First-principles data

Ca1 Ho2 S4 [Pnma, No. 62]
functional: r2SCANh
remark: 4f moments left out
total magnetic moment per atom: 0.00 μB per atom

Al1 Ba1 F6 Li1 [P-31c, No. 163]
functional: r²SCAN
total magnetic moment per atom: 0.00 μB per atom

Cl14 Sc1 Ti6 [P1, No. 1]
functional: r2SCAN+U+rVV10
total magnetic moment per atom: 0.00 μB per atom

Gd3 N6 Ta2 [I4/mmm, No. 139]
functional: r²SCAN
total magnetic moment per atom: 0.00 μB per atom